Simulation summary

At the r2SCAN+rVV10 level, cubic ZrRh₃ (100)/half-Heusler LiAlGe (100) (remark: this method failed a lab check: work of separation) shows an ideal work of separation of 3.84 J/m².

At the r2SCAN+rVV10 level, hexagonal Si₃N₄ (112̄0)/monoclinic SrNb₂O₆ (101) shows an ideal work of separation of 1.32 J/m², a minimum interfacial distance of 1.65 Å and an interface dipole potential step ΔV of 0.821 eV.

According to r2SCAN+rVV10, fcc Ni (110)/trigonal GeO₂ (101̄1) (remark: this method failed a lab check: work of separation) has an ideal work of separation of 2.00 J/m².

At the r2SCAN+rVV10 level, tetragonal TiAl (101)/foordite SnNb₂O₆ (100) (remark: this method failed a lab check: work of separation) shows an ideal work of separation of 1.02 J/m².